Simulation summary

[DFT-r2SCAN] monoclinic Bi1 Lu2 O8 P1 (C2): frequency of the lowest Γ-point optical mode (negative values denote imaginary frequencies) = 89.25 1/cm, one-third of the trace of the high-frequency dielectric tensor = 4.338, isotropically averaged refractive index n(λ → ∞) = 2.083
[DFT-PBEsol] tetragonal Pd1 Sr2 (I4/mmm): frequency of the lowest Γ-point optical mode (negative values denote imaginary frequencies) = 54.81 1/cm, ρph(300 K) in the ab plane = 25.63 uOhm cm, c-axis electron-phonon resistivity at 300 K = 14.59 uOhm cm, dimensionless electron–phonon coupling λel-ph = 0.196, electronic mean free path ℓ at 300 K = 16.70 nm
[MEAM (force field)] orthorhombic Mo1 Pt2 (Immm), uniaxial strain ∥ [010]: -3%, transverse dimensions constant: frequency of the lowest Γ-point optical mode (negative values denote imaginary frequencies) = 106.4 1/cm
[DFT-PBEsol] rhombohedral Al5 As6 In2 Sb1 (R3m), (0001) in-plane biaxial strain of -2.25%: frequency of the lowest Γ-point optical mode (negative values denote imaginary frequencies) = 23.25 1/cm
[DFT-r2SCAN] Au2CuSn (R3m), -0.5% biaxial strain in the (10-10) plane: frequency of the lowest Γ-point optical mode (negative values denote imaginary frequencies) = 72.71 1/cm
[DFT-r2SCAN] rock-salt AlN, (110) in-plane biaxial strain of -2%: frequency of the lowest Γ-point optical mode (negative values denote imaginary frequencies) = 494.6 1/cm, κl,avg (300 K) = 110.9 W/m·K, κl,avg (300 K, no isotope scattering) = 111.0 W/m·K; vs observed: unstrained AlN (P63mc): thermal conductivity = 180 W/(m K) (ceramic, sintered)
[DFT-PBEsol] Ca3Zn (Pm-3m), on the lattice of Ca3Mg (remark: doubtful): frequency of the lowest Γ-point optical mode (negative values denote imaginary frequencies) = 15.47 1/cm
[PET-MAD-S 1.6+D3(BJ) (machine-learned potential)] monoclinic Bi1 Sb1 Te5 (Cm), uniaxial strain ε = -2% along [010]: frequency of the lowest Γ-point optical mode (negative values denote imaginary frequencies) = 36.79 1/cm
[DFT-PBEsol] cubic Ge1 Mo1 (P2₁3): frequency of the lowest Γ-point optical mode (negative values denote imaginary frequencies) = 111.6 1/cm
[PET-OMat-S (machine-learned potential)] cubic Hg1 La1 Y1 Zn1 (F-43m): frequency of the lowest Γ-point optical mode (negative values denote imaginary frequencies) = 62.37 1/cm
[DFT-PBEsol] rock-salt HfN (Fm-3m), +3.6% shear strain between [110] and [001]: frequency of the lowest Γ-point optical mode (negative values denote imaginary frequencies) = 498.2 1/cm, dimensionless electron–phonon coupling λel-ph = 0.708, electronic mean free path ℓ at 300 K = 6.131 nm
[DFT-r2SCAN] P2O2Se (I4/mmm): frequency of the lowest Γ-point optical mode (negative values denote imaginary frequencies) = -454.4 1/cm
[r2SCAN+D3(BJ)] monoclinic Br1 S1 Sb1 (C2/m), at 2 gigapascals: frequency of the lowest Γ-point optical mode (negative values denote imaginary frequencies) = 52.61 1/cm
[rev-vdW-DF2] trigonal S1 Se3 Sn3 Te2 (P3m1): frequency of the lowest Γ-point optical mode (negative values denote imaginary frequencies) = 18.47 1/cm
[DFT-HSE06] cubic Al1 Fe3 (Fm-3m) (remark: doubtful: the run may have ended in a false, metastable or unconverged electronic or spin state): frequency of the lowest Γ-point optical mode (negative values denote imaginary frequencies) = 158.7 1/cm
[DFT-r2SCAN] orthorhombic ordered Ba₀.₅Ca₀.₅InN (Imma): frequency of the lowest Γ-point optical mode (negative values denote imaginary frequencies) = -98.67 1/cm
[HSE06+D3(BJ)] 2H-NbS₂ (P6₃/mmc), biaxially strained by +2.4% in the (0001) plane, cell otherwise fixed: frequency of the lowest Γ-point optical mode (negative values denote imaginary frequencies) = 42.55 1/cm
[HSEsol+SOC] TiNbVW (F-43m), at 6 GPa: frequency of the lowest Γ-point optical mode (negative values denote imaginary frequencies) = 166.8 1/cm
[SevenNet-l3i5 (machine-learned potential)] rhombohedral Cd1 O2 Sr1 (R-3m): frequency of the lowest Γ-point optical mode (negative values denote imaginary frequencies) = 89.71 1/cm
[MACE-MPA-0 (machine-learned potential)] orthorhombic As1 In5 N2 P2 (Imm2): frequency of the lowest Γ-point optical mode (negative values denote imaginary frequencies) = 41.45 1/cm
[DFT (LDA)] cubic Nb1 Pb1 Rh1 (F-43m): frequency of the lowest Γ-point optical mode (negative values denote imaginary frequencies) = 164.5 1/cm, ne − no = 0.000
[r2SCAN+D3(BJ)] orthorhombic F3 P1 S1 (Pmn2₁), at 1 gigapascals: frequency of the lowest Γ-point optical mode (negative values denote imaginary frequencies) = 56.63 1/cm
[PET-OMat-S (machine-learned potential)] LaYCo (Immm), +1.6% uniaxial strain along [100], other dimensions held: frequency of the lowest Γ-point optical mode (negative values denote imaginary frequencies) = 39.00 1/cm
[DFT-PBEsol] cubic Cl6 Cs2 Si1 (Fm-3m): frequency of the lowest Γ-point optical mode (negative values denote imaginary frequencies) = 51.64 1/cm, one-third of the trace of the high-frequency dielectric tensor = 2.858, isotropically averaged refractive index n(λ → ∞) = 1.691, ne − no = 0.000